First-principles data

crystal & symmetry & case & method & remark & result \\
\hline
BPSG (Si28B6P4O75 model, Si:B:P = 14:3:2) & - & reaction Si-O + HBr → Si-Br + H-O of one molecule with one Si-O bond, for one representative 1.63 Å Si–O bond, attacked Si coordinated by 4 O, leaving O by 2 Si, Si–O–Si angle 141° & r2SCAN+rVV10 & this method missed its lab check on reaction energies; the glass is a bond-switching model & reaction free energy ΔG (T = 25 °C, p = 1 bar for each gas) 1.45 eV; reaction free energy ΔG (T = 400 °C, p = 1 bar for each gas) 2.03 eV; reaction free energy ΔG (T = 900 °C, p = 1 bar for each gas) 2.78 eV \\
*HCOOH → *CHOH + *O on CH2CHCH2*-precovered Rh(111), 3.0 CH2CHCH2* nm⁻² & - & cell cross-section 1.01 nm^2 & harmonic transition-state theory on r2SCAN+rVV10//rev-vdW-DF2 & the same calculation in rev-vdW-DF2 missed its lab check on clean surfaces' barriers; the slab's lower magnetic state isn't used & log10 k_fwd (s⁻¹) at 200 °C 2.5; log10 k_fwd (s⁻¹) at 300 °C 4.1; log10 k_fwd (s⁻¹) at 400 °C 5.3 \\
Ge(100)-(2×1), with one OH and one H on each dimer, and every OH on the same side of the row & - & band of the Ge-O stretch of O bonded to Ge and Hf (mixed with the Hf-O stretch of O bonded to Ge and Hf; the lower in wavenumber of 2 such; one mode per cell) at the reacting site after the step O-H* + Hf(NMe2)4 → O-Hf(NMe2)3* + HNMe2, 1.3 nm² cell & rev-vdW-DF2 & the product may have lower forms & mean length of the bonds involved in the stretch 1.786 angstrom \\
Ni2Al3 & #164 & interstitial P atom, P at its most stable position, relative to P2 gas & RPBE on rescaled r2SCAN geometries & not checked against measurements & energy of solution ΔE_sol (ZPE not included) 0.29 eV; solution energy E_sol with r²SCAN ZPE 0.31 eV \\
extra O atom at an interstitial site near the amorphous Al2O3/amorphous In3GaZn2O8 interface & - & 1.3 Å inside a-Al2O3 from interface 1, coordinated by 2 O (q = +2) or 3 Al (q = -2) & DFT (r2SCAN) & one site in one model; the glass itself may hold the carrier; includes a wider rearrangement of the stack; not converged with the cell's size; the same calculation in HSE06 missed its lab check & defect level (+1/0) above EV of a-In3GaZn2O8 0.36 eV \\
monoclinic ZrO2 & - & pair made of a F substitutional on O and a Mg substitutional on Zr, charge 0, spin 1/2, on the O site with 3 Zr at a mean 2.09 Å, about C1 symmetry, nucleus: O with 2 Zr at 2.01 to 2.02 Å and 1 Mg at 2.15 Å, 2.73 Å from the atom with the most spin & hybrid DFT (HSE06) & this charge is never the stable one & Fermi contact hyperfine coupling a_iso of ¹⁷O -5.42 MHz; anisotropic part b of the ¹⁷O hyperfine interaction (A∥ = a_iso + 2b) -5.53 MHz; oxygen-17 quadrupole coupling constant (QCC) 0.96 MHz; asymmetry parameter of the electric-field-gradient (EFG) tensor 0.39; Voronoi spin population of the atom 0.030 electrons; PAW-sphere s spin population of the atom 0.001 electrons \\
one palladium atom replacing a host atom 4.0 Å beneath the (111) face of ferromagnetic nickel & - & - & rev-vdW-DF2 & this method missed its lab check on pure metals & Pd_Ni defect formation energy (μ_Pd from solid Pd, μ_Ni from ferromagnetic bulk Ni) 0.27 eV \\
reaction Ru(EtCp)(dmpd)* → Ru(cyclo[C(CHCH3)CHCHCHCH])(dmpd)* + H* on Ru(0001) precovered with 7.5 CO per nm² & - & 1.59 nm² cell, dmpd: 2,4-dimethylpentadienyl & r2SCAN+rVV10//rev-vdW-DF2 & the same calculation in rev-vdW-DF2 missed its lab check on clean surfaces' barriers; any barrier to entering the layer is left out & transition-state energy referenced to the vapour-phase reactant -1.83 eV \\
GaSb (F-43m) at a substitutional Mg doping level of 2.7×10²⁰ cm⁻³ (Ga-site dopant fraction x = 1.56%) & - & non-SOC calculation, ordered array of charge-neutral dopants, undoped r2SCAN+rVV10 cell parameters & LAK on r2SCAN geometries & the same calculation in HSE06 missed its lab check & calculated ΔEg on doping (host-like band edges) -0.003 eV \\
Er-substituted polar orthorhombic Hf0.5Zr0.5O2 with Er on 6.25% of cation sites and 1.56% of the O sites vacant to compensate it & - & Hf15Zr15Er2O63 SQS (one configuration), (111) film strained biaxially by -2%, collective polarization reversal, anions crossing the cation planes, Pbcm-mediated & DFT (r2SCAN) & the same calculation in r2SCAN+rVV10 missed its lab check; real films switch at far lower fields & ideal coercive field from the steepest point of the switching energy profile, forward 16.7 MV/cm; intrinsic switching field from the maximum slope of the energy path, backward 15.6 MV/cm \\
the reaction CH3CH2OH* → CH2CH2OH* + H* on Ir(111) precovered with 2.9 CH2CHCH2 per nm² & - & 1.03 nm² cell & harmonic transition-state theory on RPBE//rev-vdW-DF2 & - & log10 kb (s⁻¹ per site, unit coverages) at 300 °C 6.5 \\
TiSi2 & #70 & Bi diffusing by the vacancy mechanism, occupying the Si lattice site, associated with a missing Si atom, lattice constants in the order c > b > a & DFT (r2SCAN) & not checked against measurements; activation energies built on it missed their lab check & migration energy in the (001) plane 1.21 eV; Em (3D), upper bound 1.22 eV; highest transition-state energy among the impurity hops, referenced to the ground-state impurity–vacancy complex 0.76 eV \\
wurtzite GaN & P63mc & As on N's site next to Mn on Ga's site, in its lowest form at each charge & DD-r2SCAN & not checked against measurements & lowest of the three principal elastic dipole components, charge -1, Fermi level pinned to the VBM (positive = lattice dilation) 25.8 eV; intermediate principal double-force moment of the defect (elastic dipole, positive = expansive), charge -1, Fermi level at the top of the valence band 26.8 eV; largest principal value of the elastic dipole tensor in charge state -1 with the Fermi level at the VBM (positive for lattice expansion) 26.8 eV \\
the gas-phase reaction Ni(PF3)4 → Ni(PF3)3 + PF3 & - & - & a collision-limit estimate on ωB97M(2)//PBE0-D3(BJ) & not checked against measurements & log10 of an upper bound on the high-pressure rate constant in s⁻¹ at 200 °C -0.4; log10 of an upper bound on the high-pressure rate constant in s⁻¹ at 300 °C 3.2; log10 of an upper bound on the high-pressure rate constant in s⁻¹ at 400 °C 5.8 \\
zinc blende SiC & - & pair made of a N substitutional on C and a missing Si atom, 3C polytype, charge -1, spin 1, about C3v symmetry, nucleus: C with 4 Si at 1.87 to 1.91 Å, 2.97 Å from the atom with the most spin, mean of 3 alike & r2SCAN on HSE06 geometries & - & Voronoi spin population of the atom 0.025 electrons \\
amorphous 10:1:1 indium-gallium-zinc oxide & - & O atom (neighbours Ga at 1.94 Å (which has 5 O), In at 2.06 Å (5 O), In at 2.11 Å (6 O)), sample from quench run 4, no defects, structurally rearranged to lower energy, line broadening of 1 eV, absolute energy scale set by the measured peak of ZnO & LAK with a full core hole on r2SCAN geometries & not checked against measurements; a learned potential made the glass & O K-edge absorption cross section at the 1st of 2 peaks 1.00 Mb; O K-edge XANES peak height (absolute cross section, 2nd of 2 peaks) 0.67 Mb \\